Q: What does HSE06 on r2SCAN geometries give for a Ga atom (bonded to 4 O and 1 H; to 5 O without the defect; 1.74 Å from the defect) at interstitial H (charge -1; as H on metal; nearest metals Zn at 1.7 Å, Ga at 1.7 Å, Zn at 2.5 Å, Ga at 2.9 Å and Ga at 3.1 Å) in amorphous Ga-Zn oxide (Ga:Zn = 5:1) (remark: such values missed their lab check; a learned potential made the glass; usually not the lowest form at this charge)?
A: The quadrupole coupling C_Q of ⁷¹Ga is -25.7 MHz.

Task: estimate the HSE06 on r2SCAN geometries result for a Ga atom (bonded to 5 O; 2.42 Å from the defect) at an O vacancy holding two H (charge +2; as one H on metal and a hydroxyl; the missing O was bonded to 3 Ga; nearest metals Ga at 1.7 Å, Ga at 2.1 Å, Ga at 2.9 Å, Ga at 3.3 Å and Ga at 3.4 Å) in amorphous form of Ga2O3 (remark: such values missed their lab check; a learned potential made the glass).
Answer: quadrupole coupling C_Q of ⁷¹Ga 15.9 MHz

Task: estimate the LAK on r2SCAN geometries result for a Ga atom (bonded to 4 O; 3.57 Å from the defect) at an O vacancy holding two H (charge +2; as one H on metal and a hydroxyl; the missing O was bonded to 1 Ga and 3 Zn; nearest metals Zn at 1.8 Å, Zn at 1.9 Å, Ga at 2.2 Å, Zn at 2.9 Å and Ga at 3.3 Å) in a-In–Ga–Zn–O with cation ratio In:Ga:Zn = 1:3:2 (remark: such values missed their lab check; a learned potential made the glass; the sign means little, as η is near 1).
Answer: quadrupole coupling C_Q of ⁷¹Ga -19.2 MHz

Task: estimate the LAK on r2SCAN geometries result for a Ga atom (bonded to 4 O; 3.80 Å from the defect) at an O vacancy (charge 0; the missing O was bonded to 3 Ga; nearest metals Ga at 1.4 Å, Ga at 1.8 Å, Ga at 2.2 Å, Ga at 3.4 Å and Ga at 3.4 Å) in amorphous In-Ga oxide (In:Ga = 1:5) (remark: such values missed their lab check; a learned potential made the glass).
Answer: quadrupole coupling C_Q of ⁷¹Ga 28.8 MHz

Task: estimate the LAK on r2SCAN geometries result for a Ga atom (bonded to 4 O; to 5 O without the defect; 2.84 Å from the defect) at an O vacancy holding one H (charge +1; as H on metal; the missing O was bonded to 1 In and 2 Ga; nearest metals Ga at 1.8 Å, In at 1.9 Å, Ga at 2.8 Å, Ga at 3.3 Å and Ga at 3.4 Å) in a-In–Ga–Zn–O with cation ratio In:Ga:Zn = 2:3:1 (remark: such values missed their lab check; a learned potential made the glass).
Answer: quadrupole coupling C_Q of ⁷¹Ga -26.9 MHz

Task: estimate the LAK on r2SCAN geometries result for a Ga atom (bonded to 4 O; 3.34 Å from the defect) at interstitial H (charge +1; as a hydroxyl; nearest metals Zn at 2.4 Å, Zn at 2.5 Å, Zn at 2.6 Å, Zn at 3.2 Å and Zn at 3.2 Å) in non-crystalline Ga-Zn oxide of metal composition Ga:Zn = 1:2 (remark: such values missed their lab check; a learned potential made the glass).
Answer: quadrupole coupling C_Q of ⁷¹Ga 19.4 MHz

Q: What does HSE06 on r2SCAN geometries give for a Ga atom (bonded to 5 O; 2.84 Å from the defect) at an O vacancy holding one H (charge +1; as H on metal; the missing O was bonded to 1 In and 2 Ga; nearest metals Ga at 1.9 Å, In at 2.3 Å, Ga at 2.5 Å, Ga at 2.8 Å and Ga at 3.5 Å) in non-crystalline In-Ga oxide of metal composition In:Ga = 1:2 (remark: such values missed their lab check; a learned potential made the glass)?
A: The quadrupole coupling C_Q of ⁷¹Ga is 10.1 MHz.

Q: What does r²SCAN give for a Ga atom (bonded to 4 O; 3.21 Å from the defect) at an O vacancy (charge +2; the missing O was bonded to 2 Ga and 2 Zn; nearest metals Ga at 2.2 Å, Zn at 2.4 Å, Zn at 2.5 Å, Ga at 2.6 Å and Ga at 3.2 Å) in non-crystalline Ga-Zn oxide of metal composition Ga:Zn = 1:1 (remark: such values missed their lab check; a learned potential made the glass)?
A: The quadrupole coupling C_Q of ⁷¹Ga is 13.1 MHz and the field-gradient asymmetry η is 0.82.

Task: estimate the r²SCAN result for a Ga atom (bonded to 4 O; 3.92 Å from the defect) at an O vacancy (charge 0; the missing O was bonded to 4 In; nearest metals In at 1.8 Å, In at 2.1 Å, In at 2.4 Å, In at 2.6 Å and In at 3.8 Å) in amorphous In-Ga-Zn oxide (In:Ga:Zn = 3:1:1) (remark: such values missed their lab check; a learned potential made the glass; the sign means little, as η is near 1).
Answer: quadrupole coupling C_Q of ⁷¹Ga -22.6 MHz and field-gradient asymmetry η 1

Q: What does LAK on r2SCAN geometries give for a Ga atom (bonded to 4 O; to 5 O without the defect; 2.41 Å from the defect) at an O vacancy with one H 2.2 Å away (charge -1; as H on metal; the missing O was bonded to 2 Ga and 1 Zn; the metals nearest to the vacant site are Ga at 1.2 Å, Zn at 1.9 Å, Ga at 2.4 Å, Ga at 2.7 Å and Zn at 3.1 Å) in non-crystalline Ga-Zn oxide of metal composition Ga:Zn = 2:1 (remark: such values missed their lab check; a learned potential made the glass; metals trap two of the electrons)?
A: The quadrupole coupling C_Q of ⁷¹Ga is 17.3 MHz.

Q: What does HSE06 on r2SCAN geometries give for a Ga atom (neighbours O at 1.87, 1.88 and 1.89 Å; H at 1.55 Å; nearest metal Zn at 2.80 Å; 1.55 Å from the defect) at an O vacancy holding one H (charge +1; as H on metal; the missing O was bonded to 1 In and 2 Ga; nearest metals Ga at 1.6 Å, Ga at 2.8 Å, In at 2.8 Å, In at 2.9 Å and Zn at 3.2 Å) in a-In–Ga–Zn–O with cation ratio In:Ga:Zn = 1:2:1 (remark: such values missed their lab check; a learned potential made the glass)?
A: The quadrupole coupling C_Q of ⁷¹Ga is -28.9 MHz and the field-gradient asymmetry η is 0.52.

Q: What does HSE06 on r2SCAN geometries give for a Ga atom (bonded to 4 O at 1.83 to 1.92 Å) in a-In–Ga–Zn–O with cation ratio In:Ga:Zn = 1:3:6 (sample 8, generated by quenching, no defect introduced) (remark: such values missed their lab check; a learned potential made the glass)?
A: The quadrupole coupling C_Q of ⁷¹Ga is 16.2 MHz.

Task: estimate the r²SCAN result for a Ga atom (bonded to 4 O at 1.81 to 1.87 Å) in amorphous In-Ga oxide (In:Ga = 1:1) (defect-free, quenched sample 7) (remark: such values missed their lab check; a learned potential made the glass).
Answer: quadrupole coupling C_Q of ⁷¹Ga 17.4 MHz and field-gradient asymmetry η 0.66

Q: What does r²SCAN give for a Ga atom (bonded to 4 O; 3.56 Å from the defect) at interstitial H (charge -1; as H on metal; nearest metals Zn at 1.6 Å, Zn at 1.8 Å, Zn at 2.7 Å, Zn at 3.0 Å and Ga at 3.1 Å) in a-In–Ga–Zn–O with cation ratio In:Ga:Zn = 1:1:4 (remark: such values missed their lab check; a learned potential made the glass; usually not the lowest form at this charge)?
A: The quadrupole coupling C_Q of ⁷¹Ga is -11.8 MHz and the field-gradient asymmetry η is 0.39.

Task: estimate the HSE06 on r2SCAN geometries result for a Ga atom (bonded to 4 O; to 5 O without the defect; 2.14 Å from the defect) at an O vacancy (charge +2; the missing O was bonded to 1 In and 2 Ga; nearest metals Ga at 2.1 Å, Ga at 2.2 Å, In at 2.3 Å, Ga at 3.2 Å and In at 3.5 Å) in non-crystalline In-Ga oxide of metal composition In:Ga = 2:1 (remark: such values missed their lab check; a learned potential made the glass; the sign means little, as η is near 1).
Answer: quadrupole coupling C_Q of ⁷¹Ga -20.7 MHz

Q: What does LAK on r2SCAN geometries give for a Ga atom (bonded to 4 O; 2.69 Å from the defect) at an O vacancy holding two H (charge +2; as one H on metal and a hydroxyl; the missing O was bonded to 3 Ga and 1 Zn; nearest metals Ga at 1.8 Å, Ga at 2.0 Å, Ga at 2.4 Å, Zn at 2.7 Å and Ga at 3.5 Å) in a-In–Ga–Zn–O with cation ratio In:Ga:Zn = 1:4:1 (remark: such values missed their lab check; a learned potential made the glass)?
A: The quadrupole coupling C_Q of ⁷¹Ga is 8.9 MHz.

Task: estimate the LAK on r2SCAN geometries result for a Ga atom (bonded to 5 O; 3.56 Å from the defect) at an O vacancy (charge +2; the missing O was bonded to 3 In and 1 Zn; nearest metals Zn at 2.0 Å, In at 2.2 Å, In at 2.6 Å, Zn at 2.8 Å and In at 3.2 Å) in amorphous In-Ga-Zn oxide (In:Ga:Zn = 2:1:2) (remark: such values missed their lab check; a learned potential made the glass).
Answer: quadrupole coupling C_Q of ⁷¹Ga -15.3 MHz

Q: What does r²SCAN give for a Ga atom (bonded to 4 O; 2.95 Å from the defect) (the lower in coupling of 2 such) at an O vacancy (charge +2; the missing O was bonded to 1 In and 2 Ga; nearest metals Ga at 1.7 Å, In at 2.3 Å, Ga at 2.9 Å, Ga at 3.0 Å and In at 3.5 Å) in amorphous In-Ga-Zn oxide (In:Ga:Zn = 3:2:1) (remark: such values missed their lab check; a learned potential made the glass; the sign means little, as η is near 1)?
A: The quadrupole coupling C_Q of ⁷¹Ga is -13.1 MHz and the field-gradient asymmetry η is 0.97.